First-principles data

amorphous phase of In-Ga-Zn-O with 1:1:4 cation stoichiometry, O atom (bonded to 4 Zn; 3.07 Å from the defect) at an O vacancy holding one H (charge -1; as H on metal; the missing O was bonded to 1 In, 1 Ga and 2 Zn; nearest metals Zn at 1.6 Å, In at 1.6 Å, Zn at 2.1 Å, Zn at 2.4 Å and Ga at 2.9 Å) by DFT (r2SCAN) (remark: such values missed their lab check; a learned potential made the glass; it may ionize in a larger cell; metals trap two of the electrons, and in HSE06 such forms are almost never as stable as charge +1) -> quadrupole coupling C_Q of ¹⁷O -2.48 MHz, field-gradient asymmetry η 0.79
CrB4 (space group Immm), r2SCAN structure, axes a < b < c by LAK + Boltzmann transport with a constant mean free path (remark: the same calculation in r2SCAN missed its lab check; the lattice has imaginary phonons at 295 K in one or more functionals; so anisotropic that a polycrystal's value can lie far from the mean) -> apparent carrier density from the size of the mean Hall coefficient at 295 K 0.754 ×10²² cm⁻³, Hall mobility at 295 K per nm of mean free path 2.39 cm²/(V s)
a-SiO2 slab with 4.1 surface OH per nm², reaction Ru(PhEt)(Et-chd) → Ru(PhEt)* + Et-chd (with further changes of bonds; Ru(PhEt)(Et-chd) = (1-ethyl-1,4-cyclohexadiene)(ethylbenzene)ruthenium), in-plane cell area 1.45 nm², pressure of the gas 10 Pa by transition-state theory on r2SCAN+rVV10 (remark: this method missed its lab check on sticking probabilities; a higher saddle may lie on the way; a lower path may exist; one patch of a glass that a learned potential made; other bonds change too; the adsorbed and transition states count from slightly different forms of the surface; the products lie above the transition state; the slab has a lower form) -> Arrhenius activation energy of the reaction from the adsorbed state (250 °C) 1.44 eV, log10 of the prefactor of the reaction from the adsorbed state in s⁻¹ (250 °C) 12.8, log10 of the rate constant of the reaction from the adsorbed state in s⁻¹ (250 °C) -1.1
aqueous conversion of [In(C3H7NO2)(OH)(H2O)4]²⁺ (octahedral, singlet, ligand bound by 1 carboxyl O, protonated at amine N) to [In(C3H7NO2)(OH)(H2O)3]²⁺ (octahedral, singlet, ligand bound by 2 carboxyl O, protonated at amine N), balanced by liquid water; ligand, in any protonation state: β-alaninate by PBE0-D3(BJ)/SMD//B3LYP-D4 with no outer waters (remark: not checked against measurements) -> standard Gibbs energy change at 25 °C 5.3 kJ/mol
otherwise H-covered Si(001)-2×1 with its in-plane lattice constant strained by +3.0%, reaction Cl* + H* → HCl(g) (recombinative desorption) at the two atoms of one dimer (Si-Cl and Si-H), lateral cell area of 2.51 nm² by rev-vdW-DF2//r2SCAN+rVV10 (remark: r2SCAN+rVV10 missed its lab check on barriers; no saddle was found) -> activation barrier 2.79 eV
reaction 4/3 RuAl(s) + RuCl4(g) → 7/3 Ru(s) + 2/3 [AlCl3]2(g) by rev-vdW-DF2 (remark: this method missed its lab check, putting depositions too far uphill) -> electronic reaction energy -5.09 eV, reaction free energy with each gas at 1 bar (200 °C) -4.75 eV, reaction free energy with each gas at 1 bar (300 °C) -4.68 eV, reaction free energy with each gas at 1 bar (400 °C) -4.62 eV
uncovered (111) face of iridium, surface Ir atom (bonded to 9 Ir, and to N of the adsorbate; 0.1 Å above the adsorbate-free surface's top heavy atom) beside intact adsorbed NH3, adsorbate coverage of 0.98 per nm² by r2SCAN on r2SCAN+rVV10 geometries -> Bader charge of Ir (ground state) 0.12 e, Bader charge of Ir (with the core hole, counting its charge) -0.04 e
oxygen interstitial (O_i) in amorphous In-Ga oxide with In:Ga = 1:5, site where the 0 charge state forms a peroxide anion, each O coordinated to two Ga, at 1.93 and 2.01 Å for one O and 1.94 and 2.18 Å for the other by HISS (remark: a learned potential made the glass; not checked against measurements, and a related check on crystals missed; one site in one model) -> transition level below conduction band (0/-2) 1.84 eV, transition level above valence band (0/-2) 2.38 eV
the reaction Ru(Cp)* + O* → Ru(cyclo[CCHCHCHCH])* + OH* on Ru(10-15) by optB88-vdW//rev-vdW-DF2 (remark: this method puts whole depositions too far uphill) -> reaction energy (each species adsorbed separately) 0.49 eV
HfO2 in the tetragonal P42/nmc phase with 9.38% anion-site N substitution and compensating vacancies on 4.69% of the O sites, supercell of Hf32O55N6, σij = 0 for all components by DFT (r2SCAN) (remark: not checked against measurements; the tetragonal cell is distorted, and is tetragonal only on average; the atoms moved further after the cell was relaxed, which leaves some stress) -> shortest edge of the pseudocubic cell 5.062 Å, middle edge of the pseudocubic cell 5.076 Å, longest edge of the pseudocubic cell 5.133 Å
Al substituting for Ti at the coincidence interface of C54 TiSi2(001) with Ta-terminated WC-type TaN(0001), one solute atom per 1.38 nm², matched at 7:19 surface cells, rotated by 4.2°, TaN strained by -1.2% and -1.8%, with a the shortest axis and c the longest by DFT-PBEsol (remark: not checked against measurements; an idealized interface, with no sites tried inside the TaN) -> segregation energy from a substitutional site in bulk TiSi2 (negative if bound) (most stable site) -1.88 eV
aqueous oxidation of the Si-H bond of Si(OSiH3)3-H (a cluster model of silicon's native oxide) by peracetic acid with HF, 3 extra explicit H2O, preassociated etchant at 1 mol/L, multistep oxidation by ωB97M-V/SMD//B3LYP-D4 (remark: this method missed its lab check) -> Gibbs energy barrier at 25 °C (largest rise from the reactants or any minimum reached first) 114.9 kJ/mol, log10 of the Eyring rate per bond in s⁻¹ (25 °C, 1 mol/L of preassociated etchant) -7.3
Ge adatom on free-standing monolayer 2H-WSe2 by rev-vdW-DF2 -> most stable charge with Fermi level in mid gap 0.00 e
clean TiN(100) surface, reaction WOCl4 → WOCl3* + Cl*, slab cell with a surface area of 1.16 nm² by rev-vdW-DF2//r2SCAN+rVV10 (remark: r2SCAN+rVV10 missed its lab check on barriers) -> activation barrier (from the adsorbed state) 0.72 eV, transition-state energy (relative to the separated reactants) -3.72 eV
amorphous phase of In-Ga-Zn-O with 2:1:1 cation stoichiometry, Zn atom (bonded to 4 O; to 5 O without the defect; 3.06 Å from the defect) at interstitial H (charge +1; as a hydroxyl; nearest metals Zn at 2.3 Å, Ga at 2.4 Å, Zn at 2.9 Å, Zn at 3.0 Å and In at 3.0 Å) by DFT (r2SCAN) (remark: such values missed their lab check; a learned potential made the glass; the structure isn't a minimum in HSE06) -> quadrupole coupling C_Q of ⁶⁷Zn -14.7 MHz, field-gradient asymmetry η 0.15
polar orthorhombic ZrO2, Ni-on-Zr substitution by hybrid DFT (HSE06) (remark: less sure for a partly filled d or f shell; a charge may not be stable; the host's gap may be too narrow; this method missed its lab check) -> transition level above valence band (-3/-4) 5.42 eV, transition level below conduction band (-3/-4) 0.11 eV